Simulation summary

interstitial F near the interface of amorphous HfO2 on amorphous InGaZn4O7, 4.6 Å into the amorphous HfO2 from interface 1, bonded to 2 Hf at charge +1, bonded to 3 Hf at charge -1
functional: HSE06
remark: one site in one model
net spin moment, q = 0: 1 μB
distance from the F atom to its nearest bonded neighbor, Hf, in the 0 charge state: 2.196 Å
net atomic charge on the F atom from IAO population analysis, charge state 0: -0.55 e
maximum Hirshfeld spin moment on a single atom (O), charge state 0: 0.63 μB

interstitial H atom near the interface of a GeO2 layer on Ge(110), host a-GeO2, depth from interface 2: 5.6 Å, bonded neighbors: 1 O at q = +1, 1 O at q = -1
functional: HSE06
remark: one site in one model
net spin moment, q = +1: 0.00 μB
distance from the H atom to its nearest bonded neighbor, O, in the +1 charge state: 0.999 Å
net atomic charge on the H atom from IAO population analysis, charge state +1: 0.41 e

interstitial In near the interface of amorphous SiO2 on amorphous InGaZnO4 (model 2), 3.7 Å into the amorphous SiO2 from interface 2, bonded to 4 O at charge +3, bonded to 1 O at charge +1
functional: HSE06
remark: one site in one model
net spin moment, q = +1: 0.00 μB
distance from the In atom to its nearest bonded neighbor, O, in the +1 charge state: 2.401 Å
net atomic charge on the In atom from IAO population analysis, charge state +1: 0.60 e

interstitial O near the interface of amorphous HfO2 on amorphous In2O3, 1.7 Å into the amorphous HfO2 from interface 2, bonded to 2 In + 1 O at charge +2, bonded to 2 Hf + 1 In at charge -2
functional: HSE06
remark: one site in one model
net spin moment, q = 0: 0.00 μB
shortest bond length of the O atom, to O, charge state 0: 1.458 Å
net atomic charge on the O atom from IAO population analysis, charge state 0: -0.40 e

O vacancy with added N near the amorphous HfO2/amorphous SiO2 interface, 0.8 Å from interface 1 on the amorphous SiO2 side
functional: HSE06
remark: one site in one model
net spin moment, q = +1: 0.00 μB
distance from the N atom to its nearest bonded neighbor, O, in the +1 charge state: 1.502 Å
net atomic charge on the N atom from IAO population analysis, charge state +1: -0.63 e

Si_C near the 4H-SiC(0001)/Al2O3 interface, C face ((000-1)) of 4H-SiC in contact with Al2O3, interface 2, 0.5 Å in on the 4H-SiC side, 1 O + 3 Si neighbours bonded
functional: HSE06
remark: one site in one model
net spin moment, q = 0: 0.00 μB
distance from the Si atom to its nearest bonded neighbor, O, in the 0 charge state: 1.655 Å
net atomic charge on the Si atom from IAO population analysis, charge state 0: 0.39 e

complex of a Ga vacancy and added H near the a-HfO2/a-InGaZnO4 heterointerface, 1.0 Å from interface 1 on the amorphous InGaZnO4 side
functional: HSE06
remark: one site in one model
net spin moment, q = +3: 1 μB
distance from the H atom to its nearest bonded neighbor, O, in the +3 charge state: 0.962 Å
net atomic charge on the H atom from IAO population analysis, charge state +3: 0.38 e
maximum Hirshfeld spin moment on a single atom (O), charge state +3: 0.52 μB

one S atom on free-standing graphene with a single C vacancy whose 3 rim atoms are replaced by N, at the penetration transition state
functional: HSE06-D3(BJ) on r2SCAN+rVV10 geometries
remark: bonds of the sheet break open
total magnetization: 1 μB

regular Si-Si bond with an added F atom near the SiO2/Si0.5Ge0.5(001) interface, Si0.5Ge0.5 strained to Si, located in Si0.5Ge0.5, interface 1 at a distance of 1.6 Å
functional: HSE06
remark: one site in one model
net spin moment, q = +1: 0.00 μB
distance from the F atom to its nearest bonded neighbor, Si, in the +1 charge state: 1.788 Å
net atomic charge on the F atom from IAO population analysis, charge state +1: -0.47 e

P_Si substituent at a Si dangling-bond site with three N back-bonds near the Si3N4/polar-GaN interfaces, depth 5.1 Å in a-Si3N4 from interface 2 with the N face (000-1) of GaN
functional: HSE06
remark: one site in one model
net spin moment, q = 0: 0.00 μB
distance from the P atom to its nearest bonded neighbor, N, in the 0 charge state: 1.676 Å
net atomic charge on the P atom from IAO population analysis, charge state 0: 0.98 e

interstitial H near the interface of amorphous La2O3 on amorphous SiO2, 3.1 Å into the amorphous La2O3 from interface 1, bonded to 1 La + 1 O at charge +1, bonded to 3 La at charge -1
functional: HSE06
remark: one site in one model
net spin moment, q = -1: 0.00 μB
distance from the H atom to its nearest bonded neighbor, La, in the -1 charge state: 2.374 Å
net atomic charge on the H atom from IAO population analysis, charge state -1: -0.29 e

one H atom on free-standing monolayer 1H-WSe2 with one Se vacancy in the upper face, at the transition state for passing through
functional: HSE06-D3(BJ) on r2SCAN+rVV10 geometries
remark: the highest hop lies on one face, not in the crossing
total magnetization: 1 μB
magnitude of the strongest oppositely oriented atomic moment, PAW-sphere integration: 0.09 μB
largest absolute atomic moment inside the PAW augmentation sphere: 0.48 μB
theoretical Eg at Γ (80-atom periodic sheet): 1.04 eV

As vacancy near the interface of Al2O3 on cation-terminated In0.5Ga0.5As(001), IF 1, upper cation-terminated (001) In0.5Ga0.5As face against Al2O3, depth 2.0 Å in In0.5Ga0.5As, NN: 2 Ga, 2 In
functional: HSE06
remark: one site in one model
net spin moment, q = +2: 1 μB
smallest In-In interatomic distance across the vacant site (charge state +2): 4.46 Å
maximum Hirshfeld spin moment on a single atom (In), charge state +2: 0.44 μB

interstitial H near the interface of Al2O3 on In-terminated InAs(001), 2.1 Å into the InAs from interface 2, the lower cation-terminated (001) face of InAs against Al2O3, bonded to 1 As at charge +1, bonded to 1 In at charge -1
functional: HSE06
remark: one site in one model
net spin moment, q = -1: 0.00 μB
distance from the H atom to its nearest bonded neighbor, In, in the -1 charge state: 1.726 Å
net atomic charge on the H atom from IAO population analysis, charge state -1: -0.14 e

V_Ge near the interface of a pseudomorphic Si0.5Ge0.5 epilayer on Si(001), 7.7 Å from interface 1 on the Si0.5Ge0.5 side, at a site with 3 Ge and 1 Si nearest neighbours
functional: HSE06
remark: one site in one model
net spin moment, q = 0: 0.00 μB
smallest Ge-Ge interatomic distance across the vacant site (charge state 0): 2.85 Å

O vacancy with added NH near the interface of SiO2 on the polar faces of 4H-SiC (model 3), 0.8 Å deep in amorphous SiO2 measured from interface 1, SiO2 on the (0001) Si face of 4H-SiC
functional: HSE06
remark: one site in one model; the passivant doesn't stay bonded at the defect; its rebonding leaves an atom further out short of a bond
net spin moment, q = +2: 0.00 μB